DFT results

Task: estimate the DFT-PBEsol result for a (100) slab of SnGe (about 11 Å thick, with Pb for the outermost Sn).
Answer: mean distance to the nearest neighbour 2.725 Å, height between the outermost atoms 10.05 Å and distance from a replaced site to the nearest atom of the rest of the film 2.869 Å

Task: estimate the MACE-MPA-0 (machine-learned potential) result for the (10-10) surface of MnBi (space group P63/mmc) (14.9 Å film).
Answer: surface energy 0.7 J/m2

Q: What does DFT-PBEsol give for the (100) surface of anti-Ruddlesden-Popper Sr4Sb2O (space group I4/mmm) (7.4 Å film)?
A: The work function is 3.2 eV.

Q: What does PBE+D3(BJ) give for a neutral O interstitial in trigonal Te (space group P3221) (under +1% of biaxial strain in the (0001) plane, 27-atom cell, from the pure elements) (remark: doubtful)?
A: The formation energy is -0.5 eV.

Task: estimate the PBE+D3(BJ) result for MgZnAl4S8 (space group I-4m2).
Answer: theoretical widest gap near the Fermi level 2.498 eV and theoretical gap between filled and empty levels 2.498 eV

Q: What does PET-MAD-S 1.6 (machine-learned potential) give for a sheet of Sn3SiGeC3 (space group P3m1) (1 layer) (remark: doubtful: it includes the strain energy of another functional's geometry)?
A: The cleavage energy is 0.2 J/m2.

Task: estimate the SCAN result for a neutral hydrogen interstitial in Nb₂TaK₃O₉ (space group Amm2, No. 38) (30-atom cell) (remark: doubtful).
Answer: net spin moment of the cell 0.170 μB and largest spin moment on one atom 0.034 μB

Task: estimate the WC result for the (110) surface of zinc-blende SnC (space group F-43m) (10.7 Å film, hydrogen-capped).
Answer: ionization potential 4.4 eV